Simulation summary

crystal & theory & remark & log₁₀(k_−1/s⁻¹), reverse step, per site with θ = 1 for each reacting adsorbate, T = 300 °C \\
\hline
Br-transfer step from adsorbed BBr$_{3}$ to the Mo(321) surface, BBr$_{3}$* → BBr$_{2}$* + Br* & harmonic transition-state theory on optB88-vdW//rev-vdW-DF2 & the same calculation in rev-vdW-DF2 missed its lab check on barriers; no saddle, as the path falls straight to the products; a reactant or product has no intact minimum; further bonds break past the saddle & 3.8 \\
the reaction NH3* + Cl* → NH2* + HCl* on Si-terminated tetragonal MoSi2(112) & harmonic transition-state theory on r2SCAN+rVV10//rev-vdW-DF2 & the same calculation in rev-vdW-DF2 missed its lab check on barriers & 12.5 \\